r2SCAN meta-GGA run on LaNi3CuAl in P-6m2 finished: volume = 15.0 Å3/atom
r2SCAN+rVV10 run on RbLiOsBr6 in P312 finished: Néel temperature TN = 14 K, molecular-field ordering temperature = 20 K, Curie–Weiss temperature = 18 K, magnon bandwidth W = 7.7 meV, maximum spin-wave velocity = 0.92 km s⁻¹, lowest magnon velocity = 0.37 km s⁻¹
r2SCAN+rVV10 run on PdPtBi6 in R-3 finished: absorption cross section per unit volume of a small sphere in water from 400 to 700 nm = 12 μm²/μm³, absorption cross section per unit volume of a small sphere in water from 700 to 1350 nm = 2.4 μm²/μm³
HSE06 hybrid DFT run on YScGeSe in R3m finished: calculated bandgap = 0.00 eV
r2SCAN meta-GGA run on NaSrAsO4 in Pnma finished: Vzz at the Na nucleus = -0.99 ×10²¹ V/m², sodium electric field gradient (EFG) asymmetry parameter = 0.72, unsigned quadrupole coupling constant (QCC) of Na = 2.50 MHz, highest NQR transition frequency for Na = 1.35 MHz, Vzz at the Sr nucleus = 7.65 ×10²¹ V/m², strontium electric field gradient (EFG) asymmetry parameter = 0.02
r2SCAN meta-GGA run on Ni3RhS6 in R3 finished: DOS(EF) = 0.24 per eV per atom
r2SCAN meta-GGA run on beta-tridymite SiO2 in P63/mmc finished: Vzz at the Si nucleus = 0.013 ×10²¹ V/m², silicon electric field gradient (EFG) asymmetry parameter = 0.00
r2SCAN+U run on Ra2CoNbO6 in I4/mmm finished: in-plane (ab) electron effective mass = 6.5 mₑ, electron effective mass along [001] = 3.4 mₑ
r2SCAN+rVV10 shifted to the HSE06 gap run on TiO(IO3)2 in Cmc21 finished: refractive index along the a axis at 589 nm = 2.10, refractive index at 589 nm for light polarized along b = 2.19, refractive index along the c axis at 589 nm = 2.33
r2SCAN meta-GGA run on BaNi2In2 in C2/m finished: DOS(EF) = 0.61 per eV per atom
r2SCAN meta-GGA run on Rb2Th(BO3)2 in R-3m finished: hull distance = 22 meV/atom, cohesive energy (E_coh) = 6.25 eV/atom, ρ_calc = 5.02 g/cc, formation energy with SOC = -2.897 eV/atom
r2SCAN meta-GGA run on CaY2Au2 in P4/mbm finished: Y 4d orbital occupancy per atom = 2.2, occupied Y 4d band centre relative to EF = -2.08 eV, Au 5d orbital occupancy per atom = 9.6, occupied Au 5d band centre relative to EF = -5.06 eV
r2SCAN meta-GGA run on Hf3Ni2Pd2As4 in Pm finished: DOS(EF) = 0.081 per eV per atom
r2SCAN meta-GGA run on CuInTiSe2S in Cmcm finished: heat of formation = -0.85 eV/atom
r2SCAN+U run on Ac2MnScO6 in P4/mmm finished: interband ε2 at 0.5 eV = 1.8, interband ε2 at 0.75 eV = 2.0, interband ε2 at 1 eV = 1.6, interband ε2 at 1.25 eV = 1.1, interband ε2 at 1.5 eV = 0.73, interband ε2 at 2 eV = 0.24
r2SCAN meta-GGA run on Zr2TiBi in P4/mmm finished: orbital-resolved DOS at EF for Zr 4d (eV⁻¹ per Zr atom) = 0.72, orbital-resolved DOS at EF for Ti 3d (eV⁻¹ per Ti atom) = 0.59, orbital-resolved DOS at EF for Bi 6s (eV⁻¹ per Bi atom) = 0.009, orbital-resolved DOS at EF for Bi 6p (eV⁻¹ per Bi atom) = 0.043